Calculated properties

r²SCAN+rVV10 predicts that a free-standing Hf0.5Zr0.5O2 slab (parent phase: monoclinic P21/c, orientation: (001), cation layers: 6) (alternate Hf and Zr planes, 2×1 cell, no passivation, 2 In for Hf and 1 V_O per 53 Å² of cell area, dopants just beneath the outermost cation layer of the face with the lower vacuum level before doping) (remark: not checked against measurements; includes a lasting rearrangement of the host) has a mean change on doping in the bond vectors of cation layer 1, counted from the face with the higher vacuum level before doping of 0.05 Å, a mean change on doping in the bond vectors of cation layer 2, counted from the face with the higher vacuum level before doping of 0.05 Å, a mean change on doping in the bond vectors of cation layer 3, counted from the face with the higher vacuum level before doping of 0.10 Å, a mean change on doping in the bond vectors of cation layer 4, counted from the face with the higher vacuum level before doping of 0.19 Å, a mean change on doping in the bond vectors of cation layer 5, counted from the face with the higher vacuum level before doping of 0.49 Å and a mean change on doping in the bond vectors of cation layer 6, counted from the face with the higher vacuum level before doping of 0.62 Å.

r²SCAN+rVV10 predicts that a free-standing Hf0.5Zr0.5O2 slab (parent phase: monoclinic P21/c, orientation: (-111), cation layers: 6) (Hf and Zr in alternating planes, unpassivated surfaces, 2 Ga replacing Hf and 1 O vacancy per 44-Å² cell, dopants centrally placed) (remark: not checked against measurements) has a mean change on doping in the bond vectors of cation layer 1, counted from the surface, mean of both faces of 0.07 Å, a mean change on doping in the bond vectors of cation layer 2, counted from the surface, mean of both faces of 0.12 Å and a mean change on doping in the bond vectors of cation layer 3, counted from the surface, mean of both faces of 0.30 Å.

r²SCAN+rVV10 predicts that a free-standing (101) film of 6 cation layers cut from tetragonal (P42/nmc) HfO2 (indexed on a 3.6 × 3.6 × 5.2 Å cell, bare, doped with 1 Ce for Hf per 45 Å² cell, dopants in the outermost cation layer) (remark: not checked against measurements; the doped film is only metastable) has an average bond-vector change from doping in cation layer 1, counting from the doped side of 0.18 Å, an average bond-vector change from doping in cation layer 2, counting from the doped side of 0.03 Å, an average bond-vector change from doping in cation layer 3, counting from the doped side of 0.01 Å, an average bond-vector change from doping in cation layer 4, counting from the doped side of 0.00 Å, an average bond-vector change from doping in cation layer 5, counting from the doped side of 0.00 Å and an average bond-vector change from doping in cation layer 6, counting from the doped side of 0.00 Å.

r²SCAN+rVV10 predicts that a free-standing ZrO2 slab (parent phase: monoclinic P21/c, orientation: (-111), cation layers: 6) (clean surfaces, 2 Sm substituting for Zr and 1 O vacancy per 44 Å² cell, dopants in the subsurface (second) cation layer) (remark: not checked against measurements; includes a move of the O vacancy to the surface) has an average bond-vector change from doping in cation layer 1, counting from the doped side of 0.80 Å, an average bond-vector change from doping in cation layer 2, counting from the doped side of 0.54 Å, an average bond-vector change from doping in cation layer 3, counting from the doped side of 0.24 Å, an average bond-vector change from doping in cation layer 4, counting from the doped side of 0.12 Å, an average bond-vector change from doping in cation layer 5, counting from the doped side of 0.07 Å and an average bond-vector change from doping in cation layer 6, counting from the doped side of 0.06 Å.